DFT results

compound & symmetry & case & functional & remark & result & experiment \\
\hline
La$_{3}$Ga$_{5}$GeO$_{14}$ & P321 & - & r2SCAN & - & frequency of the strongest IR mode 486 cm-1; highest infrared intensity among the vibrational modes 1880 km/mol; infrared intensity sum 16082 km/mol; maximum polar LO phonon wavenumber 760 cm-1 & - \\
Mg$_{14}$ZnCoO$_{16}$ & Pmmm & - & r2SCAN+U & without LO-TO splitting & highest phonon wavenumber at q = 0 (without LO–TO splitting) 628 cm-1 & - \\
Nb3B4 & Immm & - & r2SCAN & - & ρ(300 K) 9.9 uOhm cm & resistivity = 34 μΩ cm (298 K) \\
LaRhSi$_{2}$ & Cmcm & - & r2SCAN & - & rms atomic displacement of lanthanum per Cartesian direction at 0 K 0.034 Å; rms atomic displacement of rhodium per Cartesian direction at 0 K 0.038 Å; rms atomic displacement of silicon per Cartesian direction at 0 K 0.053 Å & - \\
stannite Cu2CdSnS4 & I-42m & Cu 2p3/2 core level & HSE06 & - & binding energy relative to the valence band maximum 929.42 eV & - \\
Sr$_{2}$Mn$_{3}$(HPO$_{4}$)$_{2}$(PO$_{4}$)$_{2}$ & P2$_{1}$/c & - & r2SCAN+U & without LO-TO splitting & highest phonon wavenumber at q = 0 (without LO–TO splitting) 2591 cm-1 & - \\
Ruddlesden-Popper Sr3Fe2O6 & I4/mmm & - & r2SCAN+U & - & percent expansion of the a axis for 1% volume expansion 0.31; Δc/c$_{0}$ in percent at a ΔV/V$_{0}$ of 1% 0.39 & - \\
CrO$_{2}$F$_{2}$ & P2$_{1}$/c & electrons as charge carriers & r2SCAN with spin–orbit coupling & The electrons are so heavy that they may hop rather than move in bands, which the calculation assumes & maximum power factor divided by relaxation time at room temperature 9.6 ×10¹⁰ W/(m K² s); maximum power factor divided by relaxation time at 600 K 9.3 ×10¹⁰ W/(m K² s); maximum power factor divided by relaxation time at 900 K 8.2 ×10¹⁰ W/(m K² s) & - \\
AgZnAsO$_{4}$ & I$\bar{4}$ & free holes & HSE06 with spin–orbit coupling & - & thermoelectric power at room temperature and a carrier density of 1e+18 cm⁻³ 731 μV/K; thermoelectric power at room temperature and a carrier density of 1e+19 cm⁻³ 533 μV/K; thermoelectric power at room temperature and a carrier density of 1e+20 cm⁻³ 337 μV/K; thermoelectric power at room temperature and a carrier density of 1e+21 cm⁻³ 150 μV/K & - \\
Pr(OH)3 & P63/m & holes & r2SCAN with spin–orbit coupling & - & thermoelectric power at 600 K and a carrier density of 1e+18 cm⁻³ 648 μV/K; thermoelectric power at 600 K and a carrier density of 1e+19 cm⁻³ 450 μV/K; thermoelectric power at 600 K and a carrier density of 1e+20 cm⁻³ 259 μV/K; thermoelectric power at 600 K and a carrier density of 1e+21 cm⁻³ 114 μV/K & - \\
L10 PdZn & P4/mmm & - & r2SCAN & - & phonon energy at which the cumulative resistivity at 77 K reaches 50% of its total 12 meV & - \\
LaCoTeO$_{6}$ & P312 & - & r2SCAN+U & - & frequency of the strongest IR mode 495 cm-1; highest infrared intensity among the vibrational modes 2685 km/mol; infrared intensity sum 6090 km/mol; maximum polar LO phonon wavenumber 731 cm-1 & - \\